Calculated properties

Formula & System & Functional & Remark & Initial-state In 1s core-level binding energy shift relative to the In average in the defect-free film [eV] & Defect-induced initial-state shift in the In 1s binding energy of the same atom [eV] \\
\hline
amorphous In-Ga-Zn-O (In:Ga:Zn = 3:1:1) & In atom (bonded to 6 O; 2.54 Å from the defect) at interstitial H (charge +1; as a hydroxyl; nearest metals In at 2.5 Å, In at 2.8 Å, In at 2.9 Å, In at 3.1 Å and In at 3.1 Å) & r2SCAN & not checked against measurements; a learned potential made the glass; without the cell's charged background, about 0.2 eV higher per unit of positive charge; with the core hole its sign may differ & 0.52 & 0.44 \\